Calculated properties

Formula & Functional & Remark & Result \\
\hline
reaction Mo(N(CH3)2)4* + H* → Mo(N(CH3)2)3* + HN(CH3)2* on Mo(321) & harmonic transition-state theory on optB88-vdW//rev-vdW-DF2 & the same calculation in rev-vdW-DF2 missed its lab check on barriers; the barrier may be far too high, as the path may not begin at the reactant's lowest pose; only an estimate, as no saddle converged; further bonds break past the saddle & common logarithm of the rate constant of the forward reaction in s⁻¹ per site, at 200 °C and unit coverages 3.5; common logarithm of the rate constant of the forward reaction in s⁻¹ per site, at 300 °C and unit coverages 5.1; common logarithm of the rate constant of the forward reaction in s⁻¹ per site, at 400 °C and unit coverages 6.2; log10 of the backward rate constant in site⁻¹ s⁻¹ at 300 °C and unit coverages -3.1 \\
reaction SiCl2OCH(CH2N(CH3)2)(CH3)* → SiClOCH(CH2N(CH3)2)(CH3)* + Cl* on Ni/Si-terminated NiSi(010) (axes b < a < c) & harmonic transition-state theory on optB88-vdW//rev-vdW-DF2 & the same calculation in rev-vdW-DF2 missed its lab check on barriers; the surface itself rearranges & log10(k$_1$/s⁻¹), forward step, T = 200 °C 6.7; log10(k$_1$/s⁻¹), forward step, T = 300 °C 7.8; log10(k$_1$/s⁻¹), forward step, T = 400 °C 8.6; log10 of the backward rate constant in site⁻¹ s⁻¹ at 300 °C and unit coverages 5.4 \\
formation of surface-bound cyclopentadiene and H* from cyclo[CH$_2$CH$_2$CHCHCH]* on IrAl(110) terminated by both aluminum and iridium & harmonic transition-state theory on r²SCAN+rVV10//rev-vdW-DF2 & the same calculation in rev-vdW-DF2 missed its lab check on barriers & log10(k$_1$/s⁻¹), forward step, T = 200 °C 7.2; log10(k$_1$/s⁻¹), forward step, T = 300 °C 8.3; log10(k$_1$/s⁻¹), forward step, T = 400 °C 9.1; log10 of the backward rate constant in site⁻¹ s⁻¹ at 300 °C and unit coverages 0.1 \\
reaction CCC* → C2* + C* on Si-terminated ZrSi2(021) (axes c < a < b) & harmonic transition-state theory on rev-vdW-DF2 & this method missed its lab check on barriers; the surface itself rearranges & log10(k$_1$/s⁻¹), forward step, T = 200 °C -1.0; log10(k$_1$/s⁻¹), forward step, T = 300 °C 1.5; log10(k$_1$/s⁻¹), forward step, T = 400 °C 3.3; log10 of the backward rate constant in site⁻¹ s⁻¹ at 300 °C and unit coverages 0.6 \\